Task: estimate the r²SCAN result for MgRuB (No. 70).
Answer: r2SCAN adsorption energy of Cl relative to that of OH -0.166 eV

Task: estimate the r²SCAN result for Y3Ni2Cu9 (No. 71).
Answer: r2SCAN adsorption energy of Cl relative to that of OH -0.623 eV